{"compound": "Ba2ZrMnO6", "space_group": "Fm-3m", "method": "AM05+U+SOC", "remark": "not the ground state; doubtful", "reciprocal of the direction-averaged inverse hole effective mass [m₀]": 1.206}
{"compound": "HfLaNbO6", "space_group": "P-31c", "method": "PBEsol", "reciprocal of the direction-averaged inverse hole effective mass [m₀]": 1.835, "polycrystalline shear modulus in the Voigt-Reuss-Hill approximation [GPa]": 55.07, "E_VRH [GPa]": 146.1, "elastic stiffness coefficient c11 [GPa]": 271.9, "elastic stiffness coefficient c12 [GPa]": 140.0}
{"compound": "ordered Al0.5Ga0.5As0.5Sb0.5", "space_group": "Cc", "method": "r2SCAN", "reciprocal of the direction-averaged inverse hole effective mass [m₀]": 0.178, "max. Γ phonon freq. (computed cell) [cm-1]": 346.4, "alloy formation enthalpy from the I-42d parent compounds Al2AsSb and Ga2AsSb [meV/atom]": 3.914}
{"compound": "ordered CoPSe0.75S0.25", "space_group": "R3", "method": "PBEsol", "reciprocal of the direction-averaged inverse hole effective mass [m₀]": 0.424, "polycrystalline shear modulus in the Voigt-Reuss-Hill approximation [GPa]": 123.6, "E_VRH [GPa]": 296.3, "max. Γ phonon freq. (computed cell) [cm-1]": 420.5, "alloy formation enthalpy from the P213 parent compounds CoPSe and CoPS [meV/atom]": 11.52, "Poisson's ratio from the Hill-averaged bulk and shear moduli": 0.199}
{"compound": "Ba2Bi2Mg", "space_group": "Cmc21", "method": "r2SCAN", "reciprocal of the direction-averaged inverse hole effective mass [m₀]": 0.259}
{"compound": "CdMg3Se2STe", "space_group": "Cm", "method": "vdW-DF3-opt1", "remark": "doubtful", "reciprocal of the direction-averaged inverse hole effective mass [m₀]": 0.416}
{"compound": "Ga4Te3Se3", "space_group": "P1", "method": "r2SCAN", "reciprocal of the direction-averaged inverse hole effective mass [m₀]": 0.380, "max. Γ phonon freq. (computed cell) [cm-1]": 272.2, "alloy formation enthalpy from the Cc parent compounds Ga2Se3 and Ga2Te3 [meV/atom]": 6.356}
{"compound": "Hg2AgAlS4", "space_group": "I-42m", "method": "LDA", "reciprocal of the direction-averaged inverse hole effective mass [m₀]": 1.437}